Calculated properties

We ran r²SCAN+rVV10 shifted to the HSE06 gap on monoclinic magnesium antimonide (space group C2/m) and found that its refractive index at long wavelengths is 3.32, its electronic permittivity is 11.0, its refractive index at 589 nm is 4.24, its birefringence at long wavelengths is 0.218, its birefringence at 589 nm is 0.514 and its onset of direct absorption at 1 per μm is 1.64 eV.
When monoclinic LaAgSnSe₃ (space group P2₁/m) is calculated with r²SCAN+rVV10 shifted to the HSE06 gap, the refractive index at long wavelengths is 3.13, the electronic permittivity is 9.77, the refractive index at 589 nm is 3.82, the birefringence at long wavelengths is 0.209, the birefringence at 589 nm is 0.435 and the onset of direct absorption at 1 per μm is 2.05 eV.
When triclinic PtB₂S₄O₁₆ (space group P1̄) is calculated with r²SCAN+rVV10 shifted to the HSE06 gap, the refractive index at long wavelengths is 1.65, the electronic permittivity is 2.72, the refractive index at 589 nm is 1.66, the birefringence at long wavelengths is 0.044, the birefringence at 589 nm is 0.048 and the Abbe number is 67.
When rhombohedral MgZr(BO₃)₂ (space group R3̄) is calculated with r²SCAN shifted to the HSE06 gap, the refractive index at long wavelengths is 1.80, the electronic permittivity is 3.24, the refractive index at 589 nm is 1.82, the birefringence at long wavelengths is 0.064, the birefringence at 589 nm is 0.066 and the Abbe number is 53.
When monoclinic ZnMn₅Cl₁₂ (space group C2/m) is calculated with r²SCAN+U+rVV10 shifted to the HSE06 gap, the refractive index at long wavelengths is 1.83, the electronic permittivity is 3.34, the refractive index at 589 nm is 1.86, the birefringence at long wavelengths is 0.047, the birefringence at 589 nm is 0.051 and the Abbe number is 41.
We ran r²SCAN shifted to the HSE06 gap on rhombohedral Rb₂PbZr₃O₈ (space group R3m) and found that its refractive index at long wavelengths is 1.93, its electronic permittivity is 3.71, its refractive index at 589 nm is 1.97, its birefringence at long wavelengths is 0.134, its birefringence at 589 nm is 0.146 and its Abbe number is 28.
We ran r²SCAN shifted to the HSE06 gap on LaClF2 (space group Cmcm) and found that its refractive index at long wavelengths is 1.69, its electronic permittivity is 2.84, its refractive index at 589 nm is 1.70, its birefringence at long wavelengths is 0.081, its birefringence at 589 nm is 0.088 and its Abbe number is 62.
When Ba7Ca2Mn3Cr2O20 (space group C2/m) is calculated with r²SCAN+U shifted to the HSE06 gap, the refractive index at long wavelengths is 2.03, the electronic permittivity is 4.11, the refractive index at 589 nm is 2.10, the birefringence at long wavelengths is 0.094, the birefringence at 589 nm is 0.114 and the onset of direct absorption at 1 per μm is 2.30 eV.
We ran r²SCAN+rVV10 shifted to the HSE06 gap on monoclinic potassium dichloroiodate (space group P2₁/c) and found that its refractive index at long wavelengths is 1.91, its electronic permittivity is 3.66, its refractive index at 589 nm is 1.99, its birefringence at long wavelengths is 0.127, its birefringence at 589 nm is 0.151 and its Abbe number is 15.
When monoclinic Sr(N₃)Br (space group P2₁/m) is calculated with r²SCAN shifted to the HSE06 gap, the refractive index at long wavelengths is 1.90, the electronic permittivity is 3.61, the refractive index at 589 nm is 1.94, the birefringence at long wavelengths is 0.556, the birefringence at 589 nm is 0.611 and the Abbe number is 29.
We ran r²SCAN+rVV10 shifted to the HSE06 gap on Rb3LaDy2Te6 (space group C2/m) and found that its refractive index at long wavelengths is 2.45, its electronic permittivity is 6.00, its refractive index at 589 nm is 2.73, its birefringence at long wavelengths is 0.150, its birefringence at 589 nm is 0.265 and its onset of direct absorption at 1 per μm is 2.79 eV.
When spinel zinc manganite is calculated with r²SCAN+U shifted to the HSE06 gap, the refractive index at long wavelengths is 2.12, the electronic permittivity is 4.49, the refractive index at 589 nm is 2.20, the birefringence at long wavelengths is 0.278, the birefringence at 589 nm is 0.291 and the Abbe number is 16. Experimentally, it has a refractive index of 2.35 (at 589 nm, middle principal value).
We ran r²SCAN+U+rVV10 shifted to the HSE06 gap on monoclinic Cr(NH₃)₄ICl₂ (space group C2/m) and found that its refractive index at long wavelengths is 1.74, its electronic permittivity is 3.04, its refractive index at 589 nm is 1.78, its birefringence at long wavelengths is 0.092, its birefringence at 589 nm is 0.106 and its Abbe number is 29.
When monoclinic K₂NaYBr₆ (space group P2₁/c) is calculated with r²SCAN+rVV10 shifted to the HSE06 gap, the refractive index at long wavelengths is 1.74, the electronic permittivity is 3.03, the refractive index at 589 nm is 1.77, the birefringence at long wavelengths is 0.005, the birefringence at 589 nm is 0.006 and the Abbe number is 33.
We ran r²SCAN shifted to the HSE06 gap on α-zinc orthophosphate and found that its refractive index at long wavelengths is 1.62, its electronic permittivity is 2.62, its refractive index at 589 nm is 1.63, its birefringence at long wavelengths is 0.016, its birefringence at 589 nm is 0.017 and its Abbe number is 68.
When triclinic LiCr(PO₄)(OH) (space group P1̄) is calculated with r²SCAN+U shifted to the HSE06 gap, the refractive index at long wavelengths is 1.75, the electronic permittivity is 3.05, the refractive index at 589 nm is 1.77, the birefringence at long wavelengths is 0.027, the birefringence at 589 nm is 0.028 and the Abbe number is 46.